According to PBEsol, Zr$_3$Ti$_3$Ir$_2$ in R32, No. 155 (remark: doubtful: the cell and its end members may not have kept one structure) has a ΔH$_{mix}$ relative to Ti$_3$Ir (Pm$\bar{3}$n) and Zr$_3$Ir (Pm$\bar{3}$n) of 36.96 meV per atom. At the HSE06 level, the (110) surface of AgZn4 in I4/m (4.3 Å film) shows a work function of 4.1 eV.